| crystal | system | theory | remark | result |
|---|---|---|---|---|
| Ti(cyclo[CCHCHCHCH])(N(CH3)2)3 adsorbed on Si/Ti-terminated C54-TiSi2(131) (axes a < b < c) | - | RPBE//rev-vdW-DF2 | the same calculation in rev-vdW-DF2 missed its lab check; an adsorbate's ring lies on the surface, and has nearly left its metal; some starts fell apart, so it may be short-lived | formation energy relative to Ti(s), CH4(g), NH3(g) and H2(g) 12.06 eV |
| interstitial Ga near the amorphous-SiO2-on-amorphous-InGaZnO4 interface (model 2) | 2.3 Å into the amorphous SiO2 from interface 2, bonded to 5 O at charge +3, bonded to 1 O at charge +1, Fermi level at the VBM of amorphous InGaZnO4, against α-Ga | HISS | one site in one model; its depth differs with its charge; a hybrid's energy for a metal is a doubtful reference; not checked against measurements | E_f (q = +2) -4.82 eV |
| CHOH adsorbed on Rh(111) precovered with 1.3 acac per nm² | 1.57 nm² cell, acac: acetylacetonate | rev-vdW-DF2 | this method missed its lab check on clean surfaces | formation energy taking CH4(g), H2O(g) and H2(g) as reference states 0.93 eV |
| near-interface hydrogen interstitial in HfO2/SiO2/strained Si0.5Ge0.5(001) (lattice-matched in plane to Si) | 0.6 Å into the amorphous SiO2 from interface 1, the upper (001) face of Si0.5Ge0.5 against SiO2, bonded to 1 Ge + 1 Si at charge +1, bonded to 1 Si at charge -1, Fermi level at the VBM of Si0.5Ge0.5, against H2 molecules | HSE06 | one site in one model; its rebonding leaves an atom further out short of a bond; not checked against measurements | E_f (q = 0) 1.19 eV; E_f (q = -1) 1.56 eV |
| interstitial O in amorphous Ga-Zn oxide (Ga:Zn = 2:1) | at a site where it rests at charge 0 as a peroxide ion, with O bonded to Ga at 1.90 Å, and O bonded to Zn at 2.05 Å, Zn at 2.08 Å, Ga at 2.19 Å, Fermi level at the conduction band minimum, against ½O2 | DD-PBE0 | a learned potential made the glass; not checked against measurements, and a related check on crystals missed; one site in one model | E_f (q = 0) 0.87 eV |
| CoCl adsorbed on Co/Si-terminated CoSi(100) precovered with 15.4 H per nm² | 1.17 nm² cell | RPBE//rev-vdW-DF2 | the same calculation in rev-vdW-DF2 missed its lab check on clean surfaces; the program warned about an electronic state | reaction energy of formation from solid cobalt, gaseous HCl and gaseous H2 -0.30 eV; ΔΔE_ads vs. clean surface (positive = weaker binding) 0.29 eV |
| CH3CCH2 adsorbed on Al/Cu-terminated θ-CuAl2(101) | - | r2SCAN+rVV10//rev-vdW-DF2 | the same calculation in rev-vdW-DF2 missed its lab check | energy of formation from CH4(g) and H2(g) 2.70 eV |
| self-trapped holes (a peroxide at charge +2) in amorphous Ga-Zn oxide (Ga:Zn = 1:2) | on atoms within a few Å of an O site at the top of the valence band, originally bonded to Zn at 1.94 Å, Zn at 1.95 Å, Zn at 1.99 Å, Zn at 2.04 Å, Fermi level at the conduction band minimum, against the perfect film | r2SCAN | a learned potential made the glass; not checked against measurements, and a related check on crystals missed; a single hole may be bound too weakly; one site in one model; the holes would rather be in the valence band | E_f (q = +1) 1.76 eV |
| AlI2 adsorbed on the mixed aluminum/cobalt-terminated (110) face of CoAl already covered with 6.6 chlorine atoms per square nanometer | 0.91 nm² cell | rev-vdW-DF2 | this method missed its lab check on clean surfaces; an adsorbed state may be short-lived | reaction energy of formation from solid aluminum, gaseous HI and gaseous H2 -3.41 eV |
| interstitial hydrogen in amorphous indium yttrium oxide (In:Y = 5:1) | mean over sites, Fermi level at the conduction band minimum, against ½H2 | DD-PBE0 | a learned potential made the glass; not checked against measurements; some of its traps are shallow in r2SCAN, and may ionise in a larger cell | E_f (q = -1) 0.35 eV |
| H at an interstitial site near the interface between (001)-oriented silicon and its SiO2 overlayer in model 2 | 1.2 Å into the Si from interface 1, bonded to 2 Si at charge +1, bonded to 1 O at charge -1, Fermi level at the VBM of Si, against H2 molecules | HSE06 | one site in one model; not checked against measurements | E_f (q = +1) 0.27 eV; E_f (q = 0) 0.82 eV |
| Si_i near the SiO2/Si3N4 interface | 6.6 Å into the amorphous Si3N4 from interface 2, bonded to 4 N at charge +4, bonded to 1 H + 2 N + 1 Si at charge -2, Fermi level at the VBM of amorphous Si3N4, against Si | HISS | one site in one model; includes a wider rearrangement of the stack; the defect moves or rebonds away from this site; not converged with the cell's size; its depth differs with its charge; not checked against measurements | E_f (q = -2) 7.83 eV |